Computed values

Compound  Symmetry  Case  Functional  Result
carbon  Fd-3m  substitutional magnesium dopant adjacent to a substitutional tin dopant, charge -1, spin 1/2, about C1 symmetry  DD-PBE0 on HSE06 geometries  net spin on all the C atoms 0.98 electrons; net spin on all the Mg atoms 0.02 electrons; net spin on all the Sn atoms 0.01 electrons
gallium nitride  P63mc  lattice N atom given an initial recoil energy, wurtzite structure, bonded to 4 Ga, 192-atom cell at 0 K, kicked along [0.45 -1 0.55 0.56], 32° from pointing at a bonded neighbour, on a line that passes 1.0 Å from the Ga atom 1.6 Å ahead, one trajectory after a recoil of 15.7 eV  r2SCAN molecular dynamics  number of vacant Ga sites left 0.00; number of vacant N sites left 1; number of atoms left out of place (interstitial, shifted or on another element's site) 2; number of atoms that took a like atom's site 0.00; final distance of the struck atom from its site 2.3 Å
c-indium oxide  -  silicon on the indium site adjacent to the oxygen vacancy, charge +3, C1 symmetry, local vibrational mode: the 2nd highest of 4  DFT-r2SCAN  share of the mode's kinetic energy (on an O 1.66 Å from the defect's Si, the higher in share of 2 such) 0.33; share of the mode's kinetic energy (on the defect's Si) 0.33; share of the mode's kinetic energy (on an O 1.66 Å from the defect's Si, the lower in share of 2 such) 0.26; share of the mode's kinetic energy (on an O 1.69 Å from the defect's Si) 0.04; angle of the motion from a ⟨100⟩ direction (for the defect's Si) 24 degrees
tungsten carbide  P-6m2  freestanding 1.28 nm thick membrane with (0001) surface orientation, made, 9 atomic layers, both faces W-terminated, with 6.8 O atoms/nm² adsorbed in an ordered layer on the top face, 300 K, current along [11-20], by projection on atomic spheres  DFT-r2SCAN  share of the ballistic conductance (layer 6 from the top, C) 0.9 %; share of the ballistic conductance (layer 7 from the top, W) 12.5 %; share of the ballistic conductance (layer 8 from the top, C) 3.3 %; share of the ballistic conductance (layer 9 from the top, W) 31.2 %